First-principles data

r2SCAN with the coupling to phonons gives Ag2 Si2 Sr1 (space group I4/mmm, #139) an electronic heat capacity coefficient γel (r2SCAN functional) of 4.09 mJ/(mol K²).

r2SCAN with the coupling to phonons gives Bi4 La2 Rh1 (space group P-4m2, #115) an electronic heat capacity coefficient γel (r2SCAN functional) of 32.75 mJ/(mol K²).

r2SCAN with the coupling to phonons gives Pd2AgH2 (space group P-3m1) an electronic heat capacity coefficient γel (r2SCAN functional) of 4.03 mJ/(mol K²).